DFT results

With rVV10, we obtain for VZr2Se3S3 [P1] a density of electronic states g(E) within roughly 0.4 eV on either side of the Fermi level of 0.450 states/eV per atom, an electron spin polarization in an energy window around EF of 76.76 %, a Hill shear modulus of 21.64 GPa, a polycrystalline Young's modulus (Hill) of 54.30 GPa, a maximum phonon frequency at Γ (simulation cell) of 310.6 1/cm and a maximum atom-resolved spin moment of 1.130 μ_B.

Calculations on NbMoSi4C6 [P3m1] with PBEsol yield a density of electronic states g(E) within roughly 0.4 eV on either side of the Fermi level of 0.343 states/eV per atom, an electron spin polarization in an energy window around EF of 0.75 % and a maximum atom-resolved spin moment of 0.119 μ_B.

Calculations on Ta4NbW intermetallic [Amm2] with revTPSS yield a density of electronic states g(E) within roughly 0.4 eV on either side of the Fermi level of 1.144 states/eV per atom.

Calculations on Ba2Sr2Mg4Si3Ge [I4mm] with HSE06 yield a density of electronic states g(E) within roughly 0.4 eV on either side of the Fermi level of 0.070 states/eV per atom.

Calculations on NbNi2Al3 [P4/mmm] with r²SCAN-L yield a density of electronic states g(E) within roughly 0.4 eV on either side of the Fermi level of 0.434 states/eV per atom.

Calculations on Nb11Os intermetallic [Immm] with HSE06 yield a density of electronic states g(E) within roughly 0.4 eV on either side of the Fermi level of 0.896 states/eV per atom.

With r²SCAN, we obtain for CrS2 (chromium disulfide) [Pa-3] a density of electronic states g(E) within roughly 0.4 eV on either side of the Fermi level of 0.145 states/eV per atom and a maximum atom-resolved spin moment of 2.658 μ_B.

With HSE06, we obtain for the zinc palladium silicide ZnPd2Si2 [C2/m] a density of electronic states g(E) within roughly 0.4 eV on either side of the Fermi level of 0.252 states/eV per atom and a maximum phonon frequency at Γ (simulation cell) of 387.0 1/cm.

With PBEsol+SOC, we obtain for PtNi4 [I4/m] a density of electronic states g(E) within roughly 0.4 eV on either side of the Fermi level of 1.526 states/eV per atom, a maximum atom-resolved spin moment of 0.631 μ_B and a largest orbital moment magnitude on any atom of 0.108 μ_B.

Calculations on the barium strontium platinum germanide BaSrPt2Ge6 [Amm2] with PBEsol yield a density of electronic states g(E) within roughly 0.4 eV on either side of the Fermi level of 0.325 states/eV per atom, a Hill shear modulus of 42.67 GPa, a polycrystalline Young's modulus (Hill) of 110.3 GPa, a maximum phonon frequency at Γ (simulation cell) of 239.2 1/cm, an enthalpy of mixing ΔH_mix from the I4mm end members BaPtGe3 and SrPtGe3 of 1.513 meV/atom and a νH of 0.292.

With HSE06, we obtain for Ag2CuAl [P4/mmm] a density of electronic states g(E) within roughly 0.4 eV on either side of the Fermi level of 0.255 states/eV per atom and a maximum phonon frequency at Γ (simulation cell) of 250.0 1/cm.

With HSE03+SOC, we obtain for the tungsten titanium molybdenum telluride WTiMo2Te8 [Pmm2] (at 1 GPa) a density of electronic states g(E) within roughly 0.4 eV on either side of the Fermi level of 0.340 states/eV per atom.

Calculations on Bi5SbAs3Se3 [Cm] with r²SCAN yield a density of electronic states g(E) within roughly 0.4 eV on either side of the Fermi level of 0.468 states/eV per atom, a maximum phonon frequency at Γ (simulation cell) of 160.2 1/cm and an enthalpy of mixing ΔH_mix from the R-3m end members Bi2AsSe and Sb2AsSe of 0.183 meV/atom.

With LDA, we obtain for Ti3Mo2Al intermetallic [P4/mmm] a density of electronic states g(E) within roughly 0.4 eV on either side of the Fermi level of 1.037 states/eV per atom.

With rev-vdW-DF2, we obtain for Sc3CoNi2 intermetallic [P4/mmm] a density of electronic states g(E) within roughly 0.4 eV on either side of the Fermi level of 0.668 states/eV per atom, an electron spin polarization in an energy window around EF of 1.56 % and a maximum atom-resolved spin moment of 0.376 μ_B.

Calculations on Ir2AgAuSn8 intermetallic [I4/mmm] with LDA yield a density of electronic states g(E) within roughly 0.4 eV on either side of the Fermi level of 0.445 states/eV per atom.